DFT results

According to r²SCAN, the (010) face of orthorhombic ordered Hf0.6Zr0.4N (Immm) (4.5 Å film) has an average nearest-neighbor distance of 2.212 Å, a separation of the film's two opposite outermost atomic planes of 2.572 Å and a smallest interatomic separation of 2.155 Å.
At the r²SCAN level, the (110) face of tetragonal PtNiCuAl3 (P4mm) (4.2 Å film) shows an average nearest-neighbor distance of 2.483 Å, a separation of the film's two opposite outermost atomic planes of 2.191 Å and a smallest interatomic separation of 2.393 Å.
According to DFT-LDA, the (111) face of cubic Cs2GeCl6 (Fm-3m) (22.8 Å film) has an average nearest-neighbor distance of 2.558 Å, a separation of the film's two opposite outermost atomic planes of 19.90 Å and a smallest interatomic separation of 2.288 Å.
At the GGA-PBE level, a (11-20)-oriented slab of Ca2N (about 9 Å thick, with Ba for the outermost Ca) shows an average nearest-neighbor distance of 2.369 Å, an out-of-plane distance between the outermost atoms of 7.868 Å and a nearest-neighbour separation between a substitutional atom and the host film of 2.404 Å.